Calculated properties

Within DFT-r2SCAN, the 180° (110) wall between ferroelectric domains of Pca21 orthorhombic ZrO2 (with the tetragonal pattern kept and the polar layers in register) (remark: not checked against measurements) is found to have a domain wall energy of 265.9 mJ/m², an E_m of the whole wall for one step, with O retained in its cation tetrahedron of 34.8 mJ/m² and a polarization step across the wall, oxygen staying in its cation tetrahedron of 103.1 μC/cm².
the 180° domain wall on (110) in polar orthorhombic (Pca21) Hf0.5Zr0.5O2 (with the tetragonal pattern reversed and the polar layers in register, cations ordered in planes that alternate along a) was studied in DFT-PBEsol (remark: not checked against measurements), where its domain wall energy equals 145.5 mJ/m², its barrier per unit wall area for the whole wall to advance one step, oxygen through the cation plane equals 64.2 mJ/m² and its polarization jump across the wall, with O passing through the cation plane equals 133.9 μC/cm².
Within DFT-PBEsol, the 180° (110) wall between ferroelectric domains of Pca21 orthorhombic HfO2 (a twin that exchanges a and b, by the operation (b,-a,-c)) (remark: not checked against measurements; the cell's two walls differ) is found to have a domain wall energy of 523.5 mJ/m² and an E_m of the whole wall for one step, with O retained in its cation tetrahedron of 126.3 mJ/m².